We ran r²SCAN+rVV10 on Pm-3m CuAu3(100) on P42/mnm TiO2(100) and found that its minimum distance across the interface d_min is 1.97 Å and its potential step due to the interface dipole is -0.52 eV.
When Pt_Ti substitutional defect at the interface between Ti₅Si₃(0001) and Si(111) (impurity sheet density 1.95×10¹⁴ cm⁻²) is calculated with r2SCAN (remark: another sort of site lies lower; a lone dopant may differ; an idealized interface; this method failed its lab check), the change in n-type Schottky barrier height (doped − undoped) is -0.04 eV.